Simulation summary

Crystal & Space group & System & Functional & Result \\
\hline
C15 LuFe2 & Fd-3m & (110) surface, ending in half a plane of Fe over LuFe & r2SCAN meta-GGA & outward relaxation of surface Fe atoms relative to the slab center -0.21 Å \\
Ag2SnTe3 (010) & No. 44 & terminated by AgTe over SnTe & r2SCAN+rVV10 & outward relaxation of surface Ag atoms relative to the slab center -0.63 Å; outward relaxation of surface Te atoms relative to the slab center 0.12 Å \\
Sr2ScNbO6 (10-1) & No. 14 & terminated by O over O and O & r2SCAN meta-GGA & outward relaxation of surface O atoms relative to the slab center -0.34 Å \\
YbPd2Ge2 & I4/mmm & (101) surface, ending in half a plane of Yb over Pd & r2SCAN meta-GGA & outward relaxation of surface Yb atoms relative to the slab center -0.41 Å \\
TiNbC2 (10-11) & No. 166 & terminated by half a plane of Nb over C & r2SCAN meta-GGA & outward relaxation of surface Nb atoms relative to the slab center -0.15 Å \\
Ba8Bi4OF2 (101) & No. 139 & terminated by half a plane of BaO over Ba & r2SCAN+rVV10 & outward relaxation of surface Ba atoms relative to the slab center 0.06 Å; outward relaxation of surface O atoms relative to the slab center -0.13 Å \\
Fe2Rh4ZnGa (101) & No. 123 & terminated by half a plane of ZnGa over 2 Rh & r2SCAN meta-GGA & outward relaxation of surface Zn atoms relative to the slab center -0.12 Å; outward relaxation of surface Ga atoms relative to the slab center -0.18 Å \\
full-Heusler Ni2ZrSn (100) & - & terminated by half a plane of Ni over ZrSn & r2SCAN meta-GGA & outward relaxation of surface Ni atoms relative to the slab center -0.36 Å \\
PdAuIn2 (10-10) & No. 164 & terminated by In over PdAu & r2SCAN meta-GGA & outward relaxation of surface In atoms relative to the slab center -0.24 Å \\
Ti2Pt2GaSb (001) & No. 122 & terminated by half a plane of Pt over Ti2GaSb & r2SCAN meta-GGA & outward relaxation of surface Pt atoms relative to the slab center -0.36 Å \\
Ca3AgAl3Ge2 (10-10) & No. 189 & terminated by Ca over Ge & r2SCAN meta-GGA & outward relaxation of surface Ca atoms relative to the slab center -0.03 Å \\
LiAlCl4 & P21/c & (100) surface, ending in Cl over Li & r2SCAN meta-GGA & outward relaxation of surface Cl atoms relative to the slab center 0.02 Å \\